reaction Hf(MeCp)(NH)* → Hf(MeCp)* + NH* on Hf/N-terminated HfN(100) | rev-vdW-DF2 | Hf-N bond length in the transition state (breaking bond): 3.21 Å | magnitude of the TS imaginary frequency with the slab atoms held fixed: 82 cm^-1 | Bader charge on the adsorbate in the transition state (net): -0.70 e | ZPE correction to the forward barrier: 0.00 eV